Relaxed structures from a DFT study of these cases:
- the sublimation Cu2(C10H21N2O)2(s) → Cu2(C10H21N2O)2(g) (C10H21N2O has SMILES CC(C)N=C([N-]C(C)C)OC(C)C); molecular crystal, an ordered model of a disordered crystal
- the sublimation 1/2 Cu2(C10H21N2O)2(s) → CuC10H21N2O(g) (C10H21N2O has SMILES CC(C)N=C([N-]C(C)C)OC(C)C); molecular crystal, an ordered model of a disordered crystal
- solid Cu2(C10H21N2O)2 (C10H21N2O has SMILES CC(C)N=C([N-]C(C)C)OC(C)C); molecular crystal, an ordered model of a disordered crystal
- gaseous Cu2(C10H21N2O)2 (C10H21N2O has SMILES CC(C)N=C([N-]C(C)C)OC(C)C); an ordered model of a disordered crystal
- gaseous CuC10H21N2O, the monomer of Cu2(C10H21N2O)2 (C10H21N2O has SMILES CC(C)N=C([N-]C(C)C)OC(C)C); an ordered model of a disordered crystal

They can include metastable forms, forms that only their symmetry keeps from distorting, and reference structures, such as a clean host or a free molecule. Many lattices were held, and may come from another functional.

A free molecule (10 C, 1 Cu, 21 H, 2 N and 1 O atoms), relaxed in rev-vdW-DF2:
35
pbc="F F F"
H 1.332 1.363 3.483
H 0.363 2.848 3.715
H 1.804 2.879 2.666
H 0.306 3.802 0.765
H -1.152 3.694 1.793
H -1.106 2.837 0.228
H 3.045 -1.486 0.443
H 2.224 -3.074 0.451
H 1.465 -1.669 1.251
H 1.658 -1.711 -3.068
H 2.406 -3.066 -2.176
H 3.152 -1.445 -2.126
H -2.927 -2.49 -1.223
H -3.098 -1.603 0.322
H -1.629 -2.553 0.004
H -3.525 0.58 -0.957
H -3.371 -0.315 -2.501
H -2.353 1.12 -2.187
H -0.754 1.254 2.112
H 0.402 -2.181 -0.968
H -1.049 -0.97 -1.888
Cu 2.521 1.55 0.234
N 0.867 1.077 0.853
O 1.096 -0.213 -1.02
C 0.195 0.311 -0.059
N -1.072 0.114 -0.052
C 0.943 2.264 2.985
C -0.505 3.133 1.1
C 2.064 -1.986 0.385
C 2.193 -1.987 -2.149
C -2.386 -1.904 -0.463
C -2.815 0.235 -1.725
C 0.085 1.896 1.78
C 1.366 -1.646 -0.923
C -1.745 -0.657 -1.084
